First-principles data

Hf₃TiSe₈ (P3̄m1) / r2SCAN+D3(BJ) / formation energy -1.49 eV atom⁻¹
SmPdZn (P6̄2m) / optPBE-vdW / formation energy -0.68 eV atom⁻¹
Hf₂FeIn (P4/mmm) / hybrid DFT (HSE06) (remark: doubtful: it includes the strain energy of another functional's geometry) / formation energy 0.04 eV atom⁻¹
Ti₄AuN₃ (P6₃/mmc) / hybrid DFT (HSE06) / formation energy -1.52 eV atom⁻¹
K₂CdCl₄ (C2/m) / r2SCAN+D3(BJ) (remark: doubtful: it relaxed to a cell whose proportions differ from the given one's by over 8%) / formation energy -1.94 eV atom⁻¹
Sc₄ZrZn (P4/mmm) / PET-MAD-S 1.6 (machine-learned potential) / formation energy -0.10 eV atom⁻¹
ZnHgSe₂ (Cm) / DFT (PBEsol) / formation energy -0.41 eV atom⁻¹
NbMoN₂ (P3̄1m) / DFT (PBEsol) / formation energy -0.91 eV atom⁻¹